Computed values

When NaLaS2 in #166 is calculated with DFT (r2SCAN), the highest zone-centre vibration of the computed cell is 262.0 cm⁻¹. We ran hybrid DFT (HSE06) on SbLaO3 in #160 and found that its highest zone-centre vibration of the computed cell is 715.7 cm⁻¹. We ran vdW-DF2 on Mg2HgZnTe2S2 in #42 and found that its highest zone-centre vibration of the computed cell is 305.6 cm⁻¹ and its energy of mixing from Mg2HgZnS4 and Mg2HgZnTe4 in the I-42m structure is 38.19 meV/atom. We ran Stillinger-Weber (force field) on CdZnTe2 in #26 and found that its highest zone-centre vibration of the computed cell is 264.9 cm⁻¹. We ran DFT (r2SCAN) on KRbCdFCl3 in #44 and found that its highest zone-centre vibration of the computed cell is 398.3 cm⁻¹. When InGaSe2I2 in #1 is calculated with HSE06+D3(BJ), the highest zone-centre vibration of the computed cell is 268.1 cm⁻¹ and the energy of mixing from GaSeI and InSeI in the C2/m structure is 11.31 meV/atom. We ran Hartree-Fock on CsKAuBi in #40 and found that its highest zone-centre vibration of the computed cell is 136.0 cm⁻¹ and its energy of mixing from Cs2AuBi and K2AuBi in the Cmcm structure is 19.89 meV/atom. When Pb3CdTe2S2 in #47 is calculated with DFT (r2SCAN), the highest zone-centre vibration of the computed cell is 159.8 cm⁻¹.